Q: What does r2SCAN meta-GGA give for scheelite calcium tungstate?
A: The highest polar longitudinal optical phonon frequency is 903 cm-1.

Q: What does r2SCAN meta-GGA give for ordered K$_{0.5}$Na$_{0.5}$C [#62]?
A: The highest polar longitudinal optical phonon frequency is 1891 cm-1.

Task: estimate the r2SCAN and r2SCAN+rVV10 result for In$_2$Ta$_3$Cl$_9$ [#12].
Answer: highest polar longitudinal optical phonon frequency 330 cm-1

Q: What does r2SCAN meta-GGA give for potassium indium tungstate [#164]?
A: The highest polar longitudinal optical phonon frequency is 1009 cm-1.

Task: estimate the PBEsol+U result for manganese phosphorus trisulfide [#148].
Answer: highest polar longitudinal optical phonon frequency 588 cm-1

Task: estimate the r2SCAN and r2SCAN+rVV10 result for TlHgAsS$_3$ [#64].
Answer: highest polar longitudinal optical phonon frequency 383 cm-1

Q: What does r2SCAN meta-GGA give for LaAg$_5$F$_8$ [#119] (remark: has imaginary modes)?
A: The highest polar longitudinal optical phonon frequency is 378 cm-1.

Q: What does r2SCAN and r2SCAN+rVV10 give for magnesium triflate [#148]?
A: The highest polar longitudinal optical phonon frequency is 1330 cm-1.

Task: estimate the r2SCAN meta-GGA result for YBi(BO$_3$)$_2$ [#148].
Answer: highest polar longitudinal optical phonon frequency 1345 cm-1

Q: What does r2SCAN and r2SCAN+rVV10 give for SrAl$_2$Se$_2$S$_2$ [#66]?
A: The highest polar longitudinal optical phonon frequency is 487 cm-1.

Task: estimate the r2SCAN meta-GGA result for TiTaSbO$_6$ [#2].
Answer: highest polar longitudinal optical phonon frequency 897 cm-1

Task: estimate the r2SCAN and r2SCAN+rVV10 result for La$_3$InS$_6$ [#36].
Answer: highest polar longitudinal optical phonon frequency 349 cm-1

Task: estimate the r2SCAN meta-GGA result for calcium borohydride borate [#36].
Answer: highest polar longitudinal optical phonon frequency 2496 cm-1

Q: What does r2SCAN+U and HSE06 give for SrCaCrF$_7$ [#62]?
A: The highest polar longitudinal optical phonon frequency is 636 cm-1.

Q: What does r2SCAN and r2SCAN+rVV10 give for KLi$_2$(OH)$_3$ [#11]?
A: The highest polar longitudinal optical phonon frequency is 3746 cm-1.

Q: What does r2SCAN meta-GGA give for ZnGaON [#29]?
A: The highest polar longitudinal optical phonon frequency is 716 cm-1.

Q: What does r2SCAN and r2SCAN+rVV10 give for ordered Mg$_{0.5}$Cd$_{0.5}$Se [#160]?
A: The highest polar longitudinal optical phonon frequency is 322 cm-1.

Q: What does r2SCAN and r2SCAN+rVV10 give for palladium selenite [#11]?
A: The highest polar longitudinal optical phonon frequency is 806 cm-1.

Task: estimate the r2SCAN and HSE06 result for KFe$_2$Se$_3$ [#63].
Answer: highest polar longitudinal optical phonon frequency 314 cm-1

Q: What does r2SCAN+U and HSE06 give for CdCrF$_6$ [#148]?
A: The highest polar longitudinal optical phonon frequency is 714 cm-1.

Task: estimate the PBEsol+U result for Sr$_2$RuIrO$_6$ [#148].
Answer: highest polar longitudinal optical phonon frequency 633 cm-1

Task: estimate the r2SCAN and HSE06 result for KRhF$_6$ [#148].
Answer: highest polar longitudinal optical phonon frequency 698 cm-1

Task: estimate the r2SCAN+U and HSE06 result for CaCu3Cr2Sb2O12 [Pn-3].
Answer: highest polar longitudinal optical phonon frequency 748 cm-1

Task: estimate the r2SCAN meta-GGA result for Ag$_2$InGaS$_4$ [#82].
Answer: highest polar longitudinal optical phonon frequency 368 cm-1

Task: estimate the r2SCAN meta-GGA result for chalcopyrite Ga2AsP [I-42d].
Answer: highest polar longitudinal optical phonon frequency 383 cm-1

Q: What does r2SCAN+U and HSE06 give for Co$_2$As$_2$O$_5$ [#2]?
A: The highest polar longitudinal optical phonon frequency is 818 cm-1.

Task: estimate the r2SCAN meta-GGA result for neodymium perchlorate [#176].
Answer: highest polar longitudinal optical phonon frequency 1297 cm-1

Q: What does r2SCAN and r2SCAN+rVV10 give for Ag$_3$AsSe$_4$ [#31]?
A: The highest polar longitudinal optical phonon frequency is 283 cm-1.

Q: What does r2SCAN meta-GGA give for AgGaSiS$_4$ [#82]?
A: The highest polar longitudinal optical phonon frequency is 552 cm-1.

Q: What does PBEsol+U give for CaV$_4$O$_9$ [#85]?
A: The highest polar longitudinal optical phonon frequency is 1059 cm-1.

Q: What does r2SCAN and HSE06 give for BaCu(SeO$_3$)$_2$ [#15]?
A: The highest polar longitudinal optical phonon frequency is 846 cm-1.

Q: What does r2SCAN meta-GGA give for BaCl2·H2O [Pnma]?
A: The highest polar longitudinal optical phonon frequency is 3749 cm-1.